Simulation summary

compound & space group & system & functional & E$_{strained}$ − E$_{unstrained}$ [meV per atom] & tension-positive uniaxial stress [GPa] \\
\hline
NaH4N3C3O4 & P-1 & +2% uniaxial strain along [001], other dimensions held & PBE+D3(BJ) & 0.908 & 1.893 \\